Simulation summary

r2SCAN+U run on MgCr3Am4O12 (P-1, #2) finished: first-neighbor distance r(Cr–O) = 1.94 Å, first-neighbor distance r(Mg–O) = 2.00 Å, first-neighbor distance r(Am–O) = 2.27 Å
r2SCAN+rVV10 run on Y4CTe2 (C2/m) finished: second-order elastic constant C11 = 88.0 GPa, second-order elastic constant C12 = 38.2 GPa, second-order elastic constant C13 = 48.6 GPa, second-order elastic constant C22 = 154 GPa, second-order elastic constant C23 = 38.9 GPa, second-order elastic constant C33 = 137 GPa
DFT-r2SCAN run on Ba4Lu6O13 (Iba2) finished: 2p-projected electron count per O site in the occupied bands = 5.1, mean energy of the filled oxygen 2p states measured from the valence band edge = -2.58 eV
r2SCAN+rVV10 run on K3Ac2NpTe6 (C2/m, #12) finished: mean Bader basin volume V_Bader of K = 22.8 Å3, mean Bader basin volume V_Bader of Ac = 27.5 Å3, mean Bader basin volume V_Bader of Np = 24.7 Å3, mean Bader basin volume V_Bader of Te = 54.3 Å3
r2SCAN+rVV10 run on C15H13HgNOS2 (Cc, #9) finished: distance to the convex hull = 236 meV atom⁻¹, atomisation energy per atom = 4.87 eV per atom, ρ_calc = 2.26 g/cm3, spin-orbit-corrected formation energy per atom = -0.010 eV per atom
DFT-r2SCAN run on L12 Fe3Al (Pm-3m) finished: first-neighbor distance r(Fe–Al) = 2.58 Å, first-neighbor distance r(Fe–Fe) = 2.58 Å
DFT-r2SCAN run on LaRhAl5 (P4/mmm, #123) finished: absorption cross section per particle volume (C_abs/V) for a small sphere immersed in water, 400 to 700 nm = 15 μm²/μm³, absorption cross section per particle volume (C_abs/V) for a small sphere immersed in water, 700 to 1350 nm = 5.8 μm²/μm³
DFT-r2SCAN run on Zr5Hg3 (P4/mmm) finished: mean imaginary dielectric constant ε₂ due to interband transitions at wavelengths of 800 to 2500 nm = 34
r2SCAN + spin-orbit coupling run on RuC3O3Br2 (C2/m, #12) finished: valence-band spin splitting Δ_v = 0.00 meV, k-linear spin-splitting coefficient of the valence band = 0.00 eV Å, spin splitting of the conduction band = 0.00 meV, k-linear conduction-band spin-splitting coefficient = 0.00 eV Å
r2SCAN shifted to the HSE06 gap run on Rb2Ga2O(BO3)2 (P2_1/c, #14) finished: long-wavelength limit of the optical refractive index n_∞ = 1.58, electronic contribution to the dielectric constant = 2.51, refractive index at 589 nm = 1.60, birefringence Δn at long wavelengths = 0.016, Δn at 589 nm = 0.016, Abbe number V_d = 62
r2SCAN+rVV10 run on palladium phosphide sulfide (PdPS) (Pbcn, #60) finished: 4d-projected electron count per Pd site in the occupied bands = 9.1, mean energy of the filled palladium 4d states measured from the valence band edge = -3.00 eV, 3p-projected electron count per P site in the occupied bands = 3.3, mean energy of the filled phosphorus 3p states measured from the valence band edge = -4.55 eV, 3p-projected electron count per S site in the occupied bands = 4.5, mean energy of the filled sulfur 3p states measured from the valence band edge = -3.68 eV
r2SCAN+U run on Ba2CeNpO6 (Fm-3m, #225) finished: 5p-projected electron count per Ba site in the occupied bands = 5.9, mean energy of the filled barium 5p states measured from the valence band edge = -13.44 eV, 5d-projected electron count per Ce site in the occupied bands = 1.5, mean energy of the filled cerium 5d states measured from the valence band edge = -4.22 eV, 4f-projected electron count per Ce site in the occupied bands = 0.9, mean energy of the filled cerium 4f states measured from the valence band edge = -2.78 eV